Simulation summary

According to CCSD(T)//PBE0-D3(BJ), the gas-phase reaction AsMe2Ph → AsMe2 + Ph (remark: not checked against measurements) has a reaction enthalpy for bond cleavage at 298 K of 318.1 kJ/mol.
According to ωB97M(2)//PBE0-D3(BJ), the gas-phase reaction Li(OiPr) → Li + OiPr (remark: not checked against measurements) has a reaction enthalpy for bond cleavage at 298 K of 377.8 kJ/mol.
At the PBEsol + Boltzmann transport with a constant mean free path level, B19 IrW (DFT-r2SCAN optimised structure, b0 < a0 < c0) (remark: the same calculation in r2SCAN missed its lab check) shows an ordinary RH at 295 K (H ∥ a, low-field limit, negative if electron-like) of 1.79 ×10⁻¹⁰ m³/C, a low-field ordinary Hall constant at 295 K for a field applied along the b direction (positive if hole-like) of 1.88 ×10⁻¹⁰ m³/C, a low-field ordinary Hall coeff. (295 K, B ∥ c, n-type negative) of 0.656 ×10⁻¹⁰ m³/C and an orientationally averaged weak-field ordinary Hall coefficient at 295 K of 1.44 ×10⁻¹⁰ m³/C.
According to HSE06, C on Si's site near the interface of nitrided SiO2 on 4H-SiC(11-20) (4H-SiC region, 3.7 Å from interface no. 2, 4 C in the site's first coordination shell) (remark: one site in one model) has a net magnetic moment (spin only) in charge state -1 of 1 μB, a nearest-neighbour distance of the C atom (C–C), q = -1 of 1.561 Å, an atomic charge of C in the intrinsic atomic orbital basis, charge state -1 of -0.02 e and a maximum on-site spin moment from Hirshfeld partitioning, on C, charge state -1 of 0.45 μB.
At the ωB97M-V//ωB97X-D3(BJ) level, the gas-phase dissociation HfCl3(OAc)⁺ → HfCl3 + OAc⁺ (rearranged) (remark: not checked against measurements) shows a D(0 K) of 3.03 eV.
At the LAK on r2SCAN geometries level, an O atom (bonded to 2 Ga; 2.95 Å from the defect) at interstitial H (charge -1; as H on metal; nearest metals Ga at 1.5 Å, Zn at 2.6 Å, Ga at 3.0 Å, Ga at 3.0 Å and Ga at 3.1 Å) in amorphous In-Ga-Zn oxide (In:Ga:Zn = 1:3:2) (remark: such values missed their lab check; a learned potential made the glass; usually not the lowest form at this charge; the sign means little, as η is near 1) shows a nuclear quadrupole coupling constant C_Q of ¹⁷O of -4.98 MHz.
At the LC-ωPBE-D3(BJ)/SMD//B3LYP-D4 level, the aqueous cleavage of the Si-O bond of Si(OH)2-O in the ring Si(OH)2O(Si(OH)2O)2 (a cluster model of strained SiO2) by water (pure water, 3 explicit water molecules added, associative alternative to the lowest pathway identified) (remark: this method missed its lab check) shows an effective activation Gibbs energy at 25 °C (maximum rise above the lowest preceding minimum, reactants included) of 104.3 kJ/mol.
According to LDA, the polar Pca2₁ phase of ZrO2 with 6.25 cat.% Y and compensating vacancies on 1.56% of O sites ((111)-oriented film at +2% epitaxial strain, biaxial, one Zr30Y2O63 special quasirandom structure, uniform switching through the Pbcm phase, oxygen ions passing through the cation planes) (remark: the same calculation in r2SCAN+rVV10 missed its lab check; real films switch at far lower fields) has an intrinsic Ec from the steepest slope of the path (forward) of 18.4 MV/cm and an ideal coercive field from the steepest point of the switching energy profile, backward of 17.0 MV/cm.
According to rev-vdW-DF2, SiI2OC(CH3)(CHC(CH3)(O))(a) fragmentation to acac(a) + SiI2(a) on (011)-oriented, Si-terminated RhSi (MnP type, axes chosen so that b < a < c) (acac: acetylacetonate) (remark: this method missed its lab check) has a barrier height from the adsorbed reactant to the transition state of 1.30 eV.
According to r2SCAN ΔSCF on r2SCAN+rVV10 geometries, a C atom (in CO; bonded to O, and to 3 Mo of the surface; one of 2 alike) of the adsorbed product of the step Co(C5H5)(CO)* → Co(C5H5)* + CO* (earlier: CoCp(CO)2 dissociates at its bond to CO) on bare (110)-oriented molybdenum surface (0.89 nm⁻² coverage) (remark: its lab check passed, but had no case like this; the product may have lower forms) has a BE(C 1s) relative to the Fermi edge with single-line experimental calibration of 284.51 eV.
According to PBEsol, polar orthorhombic (Pca21) Hf0.5Zr0.5O2 with Lu on 18.8% of the cation sites and compensating vacancies on 4.69% of the O sites (stress-free, one quasi-random Hf13Zr13Lu6O61 cell, single domain, axis 1 the long one and 3 along the polarization as counted from fluorite) (remark: not checked against measurements; the polar phase is strongly distorted) has a piezoelectric stress constant e33 of -0.41 C/m2, a piezoelectric stress constant e31 of 0.16 C/m2, a piezoelectric stress constant e32 of -0.56 C/m2, a piezoelectric stress constant e15 of 0.20 C/m2 and a piezoelectric stress constant e24 of 0.82 C/m2.
According to HSE06 on r2SCAN geometries, an O atom (bonded to 3 In and 1 Zn; 3.02 Å from the defect) at an O vacancy (charge 0; the missing O was bonded to 1 In and 2 Ga; nearest metals Ga at 1.2 Å, In at 1.9 Å, Ga at 2.1 Å, Ga at 3.3 Å and Zn at 3.4 Å) in amorphous phase of In-Ga-Zn-O with 2:1:2 cation stoichiometry (remark: such values missed their lab check; a learned potential made the glass; it may ionize in a larger cell) has a nuclear quadrupole coupling constant C_Q of ¹⁷O of 1.84 MHz.
At the r²SCAN level, interstitial Al in V2N in P-31m (remark: not checked against measurements) shows an Al defect formation energy (reference: elemental bulk Al) of 5.29 eV.
According to transition-state theory on rev-vdW-DF2//r2SCAN+rVV10, the reaction [C2H3O2]* + Mo(cht)(CO)3 → [C2H3O2]Mo(cht)(CO)2* + CO (Mo(cht)(CO)3 = tricarbonyl(cycloheptatriene)molybdenum) at a full inhibitor layer of acetic acid (bound by AcOH → C2H3O2* + ½ H2; 5.6 per nm²), less one molecule per cell, on bare TiN(100) slab (1.78 nm² surface unit cell, gas-phase pressure of 10 Pa) (remark: not checked against measurements; a spectator ligand has slipped on or left its metal; an unconfirmed saddle; with estimated vibrations) has a log10 of the surface reaction rate constant relative to the adsorbed state, k in s⁻¹, T = 250 °C of -12.3.
According to G₀W₀@r2SCAN + r2SCAN+rVV10 relaxation energies, a Na-on-Mo substitution in molybdenite (MoS2) in No. 194 (remark: a charge may not be stable; a lower state may be missing; an unsure finite-size correction; a doubtful quasiparticle; not converged with the cell's size; not checked against measurements) has a (2−/3−) charge transition level above the VBM of 1.52 eV.
According to HSE06 ΔSCF on r2SCAN+rVV10 geometries, an O atom (in C9H17N2O3Zr; bonded to C and O; accepting an H bond from O) of the adsorbed product of the step O-Zr(C5H5)(NMe2)2* + O3 → O-Zr(C5H5)(NMe2)(NMeCH2-OOOH)* (earlier: ZrCp(NMe2)3 binds at O-H and loses NMe2 as HNMe2) on low-cristobalite SiO2 (101) facet terminated by single silanols at 4.9/nm² (0.61 nm⁻² coverage) (remark: its lab check passed, but had no case like this; the product may have lower forms; less sure, as electrons probably drifted into a level that the hole pulls down) has an EB(O 1s) (adsorbate-free surface E_vac = 0, calibrated to one experimental line) of 539.11 eV and an O 1s binding energy shift relative to the substrate peak of 1.16 eV.
According to r2SCAN+rVV10, acetic acid adsorbed on hydroxylated rutile SnO2(110), with 4.7 terminal OH and 4.7 bridging OH per nm² (coverage 0.78 per nm², intact) has a Bader charge on the adsorbate (net, positive for electron loss) of -0.02 e and an E_vac(after adsorption) − E_vac(before adsorption) of -0.30 eV.
At the B3LYP-D4/C-PCM level, the first intermediate in the aqueous cleavage of the Si-O bond of Si(OSiH3)F2-OSiH3 (a cluster model of SiO2) by water (helped by H2PO4⁻) (3 further explicit waters, etchant at 1 mol/L, associative path; at this point: adduct) shows a silicon–oxygen separation along the bond to the leaving group of 1.647 Å.
According to HSE06 on r2SCAN geometries, a Zn atom (bonded to 5 O at 1.99 to 2.19 Å) (the lower in coupling of 2 such) in underdense amorphous InGaZnO4 of density 5.24 g/cm³ (pristine, quenched model 5) (remark: such values missed their lab check; a learned potential made the glass) has an electric quadrupole interaction constant C_Q(⁶⁷Zn) of -17.3 MHz.
At the LDA level, wurtzite AlN co-doped with Ca (25% of cation sites) and Si (25% of cation sites) (fully relaxed Al24Ca12Si12N48 supercell, one special quasi-random structure) (remark: not checked against measurements) shows a lattice constant a of 3.216 Å and a c-axis lattice parameter of 5.028 Å.
At the r2SCAN+rVV10//rev-vdW-DF2 level, the reaction Ni(acac)2(g) + SiH3CH3(g) → NiSi(s) + 1/2 CH2CCHCCH(g) + 3/2 CH3CCH(g) + 4 CO(g) + 6 H2(g) (acac: acetylacetonate) (remark: this method missed its lab check, putting depositions too far uphill) shows an electronic energy of reaction of 11.59 eV, a ΔG at 200 °C with each gas at 1 bar of 3.33 eV, a ΔG at 300 °C with each gas at 1 bar of 1.91 eV and a ΔG at 400 °C with each gas at 1 bar of 0.48 eV.
According to ωB97M-V/C-PCM//B3LYP-D4, the aqueous cleavage of the Si-H bond of Si(AsH2)(SiH3)(OH)-H (a cluster model of silicon with arsenic) by OH⁻ (with 3 extra explicit water molecules and 1 M etchant, via an associative route) (remark: this method missed its lab check) has a complexation free energy at 25 °C (reactant complex minus separated reactants) of -16.6 kJ/mol, a G_rel of the 1st TS (forming Si–O bond, 25 °C, zero at separated reactants) of 32.6 kJ/mol, a relative free energy ΔG of the adduct IM1 at 25 °C (separated reactants taken as zero) of -15.8 kJ/mol, a ΔG of TS2 vs. separated reactants (Si–H cleavage, 25 °C) of 32.6 kJ/mol, a relative Gibbs energy ΔG of INT2 (bond cleaved, incoming group bound to the central atom, 25 °C, separated reactants as zero) of 13.9 kJ/mol and a Gibbs free energy change from the separated reactants to the product complex at 25 °C of -98.0 kJ/mol.
At the r2SCAN+rVV10 level, the reaction H2O(g) → OH* + H* (dissociative adsorption) at the two atoms of the upper terrace's last dimer (bare Si and bare Si) on stepped silicon (001)-(2×1) surface, rebonded SB edge structure, all other surface sites capped by H (periodic surface cell, 4.73 nm²) shows a formed O-Si bond length in the final state (FS) of 1.66 Å and a formed H-Si bond length in the final state (FS) of 1.49 Å.
According to r²SCAN, an O atom (bonded to 3 Ga; 3.03 Å from the defect) at an O vacancy (charge 0; the missing O was bonded to 2 In and 2 Zn; nearest metals In at 1.7 Å, Zn at 2.1 Å, In at 2.2 Å, Zn at 2.6 Å and Ga at 3.2 Å) in amorphous In-Ga-Zn oxide (In:Ga:Zn = 3:1:1) (remark: not checked against measurements; a learned potential made the glass; with the core hole its sign may differ) has an initial-state O 1s core-level shift (CLS) from the mean O binding energy in the defect-free film of 0.85 eV and an O 1s binding energy shift in the initial-state approximation, relative to the same atom without the defect of 0.12 eV.
According to r2SCAN+rVV10, the reaction Ru(tmm)(CO)3 → Ru(tmm)(CO)2* + CO (Ru(tmm)(CO)3 = tricarbonyl(trimethylenemethane)ruthenium) at a full inhibitor layer of 3-hexyne (bound by hexyne + H* → C6H11*; 2.7 per nm²) on amorphous MoO3 with 4.1 × 10¹⁴ OH/cm² (model of Mo native oxide) (simulation cell cross-section 1.46 nm²) (remark: not checked against measurements; an unconfirmed saddle; one patch of a glass that a learned potential made) has a transition-state energy referenced to the reactants at infinite separation of 1.41 eV, a barrier height measured from the adsorbed state of 1.94 eV and an ETS(inhibited) − ETS(uninhibited), each at its best site of 0.25 eV.
According to HSE06, a •N=Si2 center near the Si3N4 interface with polar Al0.25Ga0.75N surfaces (2.4 Å into the amorphous Si3N4 from interface 2, the N face, (000-1), of Al0.25Ga0.75N against Si3N4, total charge 0, reaction: N• + H2 → N-H + H) (remark: one path at one site in one model; the released atom ends up bonded, not free; not checked against measurements) has a forward activation energy of 0.95 eV.
According to r2SCAN on HSE06 geometries, a C-on-O substitution in wurtzite OZn (charge 0, spin 1, about C1 symmetry, nucleus: Zn with 3 O at 1.95 to 1.99 Å and 1 C at 2.04 Å, 2.04 Å from the atom with the most spin) (remark: the isotropic part lacks core polarization) has an isotropic part of the zinc-67 hyperfine coupling of 25.8 MHz and a Zn-67 anisotropic HFCC A_dip (A∥ = A_iso + 2A_dip) of 6.08 MHz.
According to r²SCAN, diffusion of the Si vacancy along the coincidence interface of tetragonal MoSi2(110) with N-terminated WC-type TaN(0001) (commensurate 4:9 interface supercell, rotated 0.1°, TaN strained 2.8%/2.5%) (remark: this method missed its lab check; an idealized interface) has an energy barrier to migration along [-111] of 1.44 eV, an in-plane diffusion barrier normal to [-111] of 1.44 eV, a lowest activation energy for migration along the boundary minus that in the bulk of 0.87 eV and a migration barrier in the easiest direction minus the bulk's, plus the segregation energy of -0.77 eV.
At the ωB97M-V/SMD//B3LYP-D4 with no outer waters level, aqueous [Cu(C5H7O2)(OH)]⁻ (T-shaped, singlet, ligand bound by 2 carbonyl O; ligand, in any protonation state: acetylacetonate) shows an IAO partial charge of Cu of 0.69 e, an intrinsic atomic orbital charge on the acetylacetonate ligand of -0.85 e, a net IAO charge on coordinated hydroxide of -0.84 e and a charge of the most positive hydrogen atom in the intrinsic atomic orbital basis of 0.363 e.
At the HSE06 on r2SCAN geometries level, an O atom (neighbours Zn at 1.90 Å (which has 4 O), Ga at 1.98 Å (5 O), In at 2.16 Å (5 O), In at 2.26 Å (5 O); 2.76 Å from the defect) at an O vacancy holding one H (charge -1; as H on metal; the missing O was bonded to 2 In and 1 Ga; nearest metals Ga at 1.6 Å, In at 1.9 Å, In at 2.3 Å, In at 3.2 Å and Zn at 3.3 Å) in amorphous phase of In-Ga-Zn-O with 1:2:1 cation stoichiometry (remark: such values missed their lab check; a learned potential made the glass; metals trap two of the electrons, and in HSE06 such forms are almost never as stable as charge +1) shows a nuclear quadrupole coupling constant C_Q of ¹⁷O of -2.05 MHz and an electric field gradient asymmetry parameter of 0.49.
At the r2SCAN+rVV10 level, EtCOOH adsorbed on bare monoclinic WO3(001) (molecular adsorption, coverage 0.92 nm⁻²) shows a deformation energy of the substrate of 0.34 eV, a deformation energy of the adsorbate of 0.16 eV, an adsorbate-surface interaction energy E_int at the adsorbed geometry of -2.03 eV and a nonlocal dispersion contribution to the adsorption energy of -0.39 eV.
At the scalar-relativistic r2SCAN level, a two-atom system of uncharged Zn and Nb in free space (unrestricted formalism, lowest electronic state obtained) shows a number of unpaired electrons (nα − nβ) at r = 0.7 Å of 3, a number of unpaired electrons (nα − nβ) at r = 0.8 Å of 3, a number of unpaired electrons (nα − nβ) at r = 0.9 Å of 3, a number of unpaired electrons (nα − nβ) at r = 1 Å of 3, a number of unpaired electrons (nα − nβ) at r = 1.1 Å of 3 and a number of unpaired electrons (nα − nβ) at r = 1.2 Å of 3.